Q: What does rVV10 give for As2Te5 (space group C2/m)?
A: The heat of formation is 0.1 eV/atom.

Q: What does DFT (LDA) give for wurtzite-kesterite Ag<sub>2</sub>ZnSiS<sub>4</sub> (remark: doubtful: it includes the strain energy of another functional's geometry)?
A: The heat of formation is -0.6 eV/atom.

Task: estimate the DFT-r2SCAN result for ScLiSe2 (space group R3m).
Answer: heat of formation -1.8 eV/atom

Q: What does DFT-HSE06 give for orthorhombic TiLiB (space group Cmcm)?
A: The heat of formation is -0.4 eV/atom.

Q: What does PET-OMat-S (machine-learned potential) give for Nb4Rh4BiSb3 (space group P-43m)?
A: The heat of formation is -0.3 eV/atom.

Task: estimate the DFT (LDA) result for hexagonal AuAg<sub>3</sub> (space group P-6m2).
Answer: heat of formation 0.0 eV/atom

Q: What does DFT-PBEsol give for Cs4KNaAt6 (space group C2/m)?
A: The heat of formation is -1.4 eV/atom.

Task: estimate the r2SCAN+D3(BJ)-ATM result for monoclinic Li<sub>2</sub>HgSiS<sub>3</sub>Se (space group Cm).
Answer: heat of formation -1.0 eV/atom

Q: What does r2SCAN+rVV10 give for hexagonal ZrNi<sub>2</sub>Cu<sub>3</sub> (space group P6/mmm)?
A: The heat of formation is -0.2 eV/atom.

Task: estimate the r2SCAN+D3(BJ) result for cubic Mg<sub>6</sub>HfO<sub>8</sub> (space group Fm-3m).
Answer: heat of formation -3.1 eV/atom

Task: estimate the optB88-vdW result for monoclinic Cd<sub>3</sub>SSe<sub>2</sub> (space group Cc).
Answer: heat of formation -0.7 eV/atom

Task: estimate the r2SCAN+D3(BJ) result for RbTaOI2Br2 (space group #5).
Answer: heat of formation -1.8 eV/atom

Q: What does DFT (LDA) give for tetragonal MgRh<sub>2</sub>Al (space group P4/mmm)?
A: The heat of formation is -0.8 eV/atom.

Task: estimate the DFT-HSE06 result for tetragonal CsAgC<sub>2</sub> (space group P4/mmm) (remark: doubtful: it includes the strain energy of another functional's geometry).
Answer: heat of formation 0.3 eV/atom

Q: What does rev-vdW-DF2 give for tetragonal YSc<sub>2</sub>Au<sub>3</sub> (space group P4/mmm)?
A: The heat of formation is -0.9 eV/atom.

Task: estimate the DFT-HSE06 result for CaPdIn5 (space group P4/mmm) (remark: doubtful: it includes the strain energy of another functional's geometry).
Answer: heat of formation -0.5 eV/atom